Task: estimate the anisotropic Eliashberg theory in r2SCAN result for cubic palladium triphosphide [Im-3] (spin-orbit: if heavy).
Answer: superconducting temperature by anisotropic Eliashberg theory in r2SCAN, with any correction for spin-orbit coupling 7.7 K